BEEF-vdW gives Ga2GeO6Zn (P-3m1, no. 164) (remark: without LO-TO splitting) a highest zone-center phonon frequency of 755 cm-1.

DFT-PBEsol gives β-MgMoO4 (-2.25% biaxial (001) strain at constant perpendicular cell length) an energy relative to the unstrained cell of 10.27 meV/atom and a mean in-plane stress, positive in tension of -5.286 GPa.

evGW0@r²SCAN predicts that YIn3C3 (P63/mmc) has a calculated smallest direct gap of 0.952 eV.

DFT (LDA) predicts that LaMn2 (Fd-3m) (remark: not the ground state; doubtful) has an elastic constant C11 of 151.9 GPa, an elastic constant C12 of 102.9 GPa and an elastic constant C44 of -8.22 GPa.

DFT-r2SCAN gives the potassium ytterbium bromide KYbBr3 (Pm-3m, no. 221) a formation energy of -2.33 eV/atom.

DFT-PBEsol gives intermetallic Hf3TaSn2 (P-3m1, no. 164) (lattice parameters set to Ti3TaSn2 values) a bulk modulus of 229 GPa.

DFT (LDA) predicts that the lanthanum indium oxide La4In2O (I4/mmm, no. 139) has a volume of 27.8 Å³/atom.

DFT (LDA) gives O4SiZn2-II (remark: doubtful) a hole mass (harmonic mean over directions) of 2.756 m_e.